Computed values

With HSE06 ΔSCF on r²SCAN+rVV10 geometries, we obtain for a C atom (in C2H10HfN3; bonded to 3 H and N; one of 2 alike) of the adsorbed product of the step N-Hf(NH2)(NMe2)2* + NH3 → N-Hf(NH2)2(NMe2)* + HNMe2 (earlier: Hf(NMe2)4 binds at N-H and loses NMe2 as HNMe2, then NH3 replaces the grafted group's NMe2 with NH2, releasing HNMe2) on NH2/NH-terminated β-Si3N4(0001) with 6.0 NH2 nm⁻² and 6.0 NH nm⁻² (adsorbate coverage of 0.67 per nm²) (remark: not checked against measurements; the product may have lower forms) a C 1s core-level shift (CLS) vs. C bonded to 3 H and N in gas-phase TDMAH, averaged over 8 such atoms of -1.80 eV.

With r²SCAN+rVV10, we obtain for the band of the C-H stretch of CH2 bonded to C and Ga (mixed with the C-H stretch of CH3 bonded to C; the higher in wavenumber of 2 such; one mode per cell) at the reacting site after the step O-H* + GaEt3 → O-GaEt2* + C2H6 on hydroxylated (-111)-oriented monoclinic HfO2 surface with 2.3 × 10¹⁴ terminal and 2.3 × 10¹⁴ bridging OH per cm² (1.3 nm² supercell) (remark: the product may have lower forms) an average length of the stretching bonds of 1.097 Å, an axial component of the bond's Cartesian interatomic force constant of 29.3 eV/Å² and a band composition (share of the assigned motion) of 56 %.